First-principles data

We ran OFR2 on Pt5Cd (P4/mmm) and found that its calculated bandgap energy is 0.00 eV. When BeZnSe2 (P-4m2) is calculated with HSE06, the calculated bandgap energy is 3.53 eV.